Formula & Symmetry & Method & Result \\
\hline
TiTaZn$_4$ & F$\bar{4}$3m & r²SCAN & density of states at the Fermi level with spin-orbit coupling 0.51 per eV per atom; cohesive energy E$_c$ including the spin-orbit interaction 3.18 eV atom⁻¹ \\
Hf$_2$Rh$_3$ & C2/m & r²SCAN & density of states at the Fermi level with spin-orbit coupling 0.35 per eV per atom; cohesive energy E$_c$ including the spin-orbit interaction 6.51 eV atom⁻¹ \\
Mn$_4$AuSiC$_2$ & P$\bar{6}$m2 & r²SCAN & density of states at the Fermi level with spin-orbit coupling 0.37 per eV per atom \\
Ta$_5$Fe$_6$Al & Immm & r²SCAN & density of states at the Fermi level with spin-orbit coupling 0.60 per eV per atom; cohesive energy E$_c$ including the spin-orbit interaction 5.85 eV atom⁻¹ \\
Fe$_2$NbSn & Fm$\bar{3}$m & r²SCAN & density of states at the Fermi level with spin-orbit coupling 0.40 per eV per atom \\
TiNb2AuN & P4/mmm & r²SCAN & density of states at the Fermi level with spin-orbit coupling 0.51 per eV per atom \\
LaRh$_3$Bi & Imma & r²SCAN & density of states at the Fermi level with spin-orbit coupling 0.46 per eV per atom \\
Rh$_5$Pt$_4$ & I4/mmm & r²SCAN & density of states at the Fermi level with spin-orbit coupling 1.52 per eV per atom; cohesive energy E$_c$ including the spin-orbit interaction 5.23 eV atom⁻¹ \\
Ce3CBi & Pm-3m & r²SCAN & density of states at the Fermi level with spin-orbit coupling 1.43 per eV per atom \\
Th$_2$Ru$_2$Pb & Cmmm & r²SCAN & density of states at the Fermi level with spin-orbit coupling 0.52 per eV per atom \\
BaIr & P6$_3$/mmc & r²SCAN & density of states at the Fermi level with spin-orbit coupling 0.43 per eV per atom \\
Hf3Zr3GeSb2 & P-62m & r²SCAN & density of states at the Fermi level with spin-orbit coupling 0.29 per eV per atom \\
HfRuSn & P$\bar{6}$2m & r²SCAN & density of states at the Fermi level with spin-orbit coupling 0.30 per eV per atom \\
BaRhPdSn$_2$ & I$\bar{4}$m2 & r²SCAN & density of states at the Fermi level with spin-orbit coupling 0.63 per eV per atom \\
TaRh3Al2 & P4/mmm & r²SCAN & density of states at the Fermi level with spin-orbit coupling 0.30 per eV per atom; cohesive energy E$_c$ including the spin-orbit interaction 6.05 eV atom⁻¹ \\
In₂USe₃ & C2/m & r2SCAN+rVV10 & density of states at the Fermi level with spin-orbit coupling 0.19 per eV per atom \\